Calculations on K2CuPt2O6 (C2/m) with HSE06 yield a theoretical band gap of 3.40 eV.
With HSE06, we obtain for BiY6S4 (#63) a theoretical band gap of 0.00 eV.
With HSE06, we obtain for AcSr2NaTe4 (#10) a theoretical band gap of 1.83 eV.
Calculations on CaLa2CoO6 (P-1) with r2SCAN+U yield a theoretical band gap of 2.00 eV.
With r2SCAN+U+rVV10, we obtain for CrSrCs2Cl6 (#139) a theoretical band gap of 1.37 eV.
Calculations on Sn2BaS3 (#11) with HSE06 yield a theoretical band gap of 1.85 eV.
Calculations on C5H4CoNO3P (#14) with HSE06 yield a theoretical band gap of 3.72 eV.
Calculations on SnGaBa2N (#11) with HSE06 yield a theoretical band gap of 0.11 eV.
With HSE06, we obtain for ReAgTlCl6 (#163) a theoretical band gap of 2.60 eV.
With HSE06, we obtain for C15H19NO4S (#4) a theoretical band gap of 5.04 eV.
Calculations on Ra2Cu2CmNbO8 (#123) with HSE06 yield a theoretical band gap of 2.12 eV.
Calculations on hexagonal perovskite Ru2LaBa3O9 with HSE06 yield a theoretical band gap of 1.49 eV.
With HSE06, we obtain for RuRbO4 (#88) a theoretical band gap of 1.63 eV.
With HSE06, we obtain for SrSn2F6 (C2/c) a theoretical band gap of 4.49 eV.
With HSE06, we obtain for Au2PbF8 (#97) a theoretical band gap of 3.65 eV.
With r²SCAN, we obtain for AlGaRh (#107) a theoretical band gap of 0.00 eV.